transition-state theory on r2SCAN+rVV10 (no better than guessing on published processes) run on adsorbate-free TiN(100) paired with non-crystalline Al2O3 bearing 7.2 OH per square nanometre, initial uptake of bis(ethylbenzene)molybdenum after the inhibitor pyridine (100 Pa; a layer with a one-molecule gap in each cell wherever it stays), precursor at 10 Pa (remark: this method missed its lab check on sticking probabilities; first steps on ideal surfaces, not a film's selectivity; one patch of a glass that a learned potential made; the limits are for a further step that takes 1 s or no time; the slab has a lower form; this approach missed its lab check on selectivity; uptake on Al2O3 may be too low; uptake on TiN(100) is rough) finished: lower end of the estimated range of log10 of the TiN(100) versus Al2O3 uptake-rate ratio at 250 °C = -10.3, lower end of the estimated range of log10 of the TiN(100) versus Al2O3 uptake-rate ratio at 350 °C = -8.5, upper limit of log10 of the uptake rate on TiN(100) over that on Al2O3 at 250 °C = -7.5, upper limit of log10 of the uptake rate on TiN(100) over that on Al2O3 at 350 °C = -4.0